Calculated properties

Task: estimate the HSE result for Pb2CN2BrCl (Cm, monoclinic).
Answer: ΔE_mix vs. C2/m Pb2CN2Cl2 and C2/m Pb2CN2Br2 1.323 meV per atom